1. TiPd4Al3(11-20) surface in R-3m, 6.5 Å thick film: DFT-PBEsol work function Φ 4.62 eV
2. Ti3Zn2N in P4132: PET-MAD-S 1.6 (machine-learned potential) formation energy per atom -0.85 eV per atom
3. Zr15C10N2O3 in Cm, closely spaced dopants: MS-PBEl density of electronic states g(E) within roughly 0.4 eV on either side of the Fermi level 0.284 states/eV per atom
4. TiMo3Se4Te4 in P3m1, neutral Te-on-Se antisite defect (site 4 of 4), supercell of 36 atoms: r2SCAN+rVV10 theoretical occupied-unoccupied gap 0.000 eV